Simulation summary

| Compound | Space group | Case | Method | Remark | Result |
|---|---|---|---|---|---|
| GeSi5N8 | #82 | (110) in-plane biaxial strain of +1% | PBE | doubtful | harmonic average of the effective mass of holes over crystal directions 1.305 m_0; energy difference ΔE with respect to the unstrained lattice 3.093 meV per atom |
| SrPbTi2O6 | P4/mmm | -3% biaxial strain in the (001) plane | LDA | - | harmonic average of the effective mass of holes over crystal directions 0.703 m_0 |
| La3YSc4O12 | Im-3m | - | SCAN | - | harmonic average of the effective mass of holes over crystal directions 0.729 m_0 |
| ZnTeMoO6 | - | atomically thin sheet, at the lattice parameters of CdTeMoO6 | PBEsol | doubtful | harmonic average of the effective mass of holes over crystal directions 3.332 m_0 |
| WMoSe2Te2 | P-6m2 | +0.75% biaxial strain in the (0001) plane | PBE+D3(BJ) | doubtful | harmonic average of the effective mass of holes over crystal directions 0.581 m_0 |
| Ti2ZrBa3O9 | #123 | [100]–[001] shear strain: +3% | PBEsol | doubtful | harmonic average of the effective mass of holes over crystal directions 1.253 m_0 |
| KH2PO3Te | #8 | - | PBEsol | doubtful | harmonic average of the effective mass of holes over crystal directions 1.626 m_0 |
| PbSrTiSnO6 | P4/mmm | on the lattice of PbSrZrSnO6 | vdW-DF-C09 | - | harmonic average of the effective mass of holes over crystal directions 1.322 m_0 |
| ZnMg6S7 | #166 | uniaxial strain ε = -2% along [0001] | r2SCAN+D3(BJ) | - | harmonic average of the effective mass of holes over crystal directions 0.553 m_0 |
| ScGa2AlN4 | Pm | - | revPBE | doubtful | harmonic average of the effective mass of holes over crystal directions 0.604 m_0 |
| PbSi7C8 | P3m1 | - | PBE | doubtful: the gap is so narrow that the bands may be inverted | harmonic average of the effective mass of holes over crystal directions 0.632 m_0 |
| ZnMgBa4As4 | #23 | biaxially strained by -2.25% in the (001) plane, cell otherwise fixed | PBE | doubtful | harmonic average of the effective mass of holes over crystal directions 0.477 m_0 |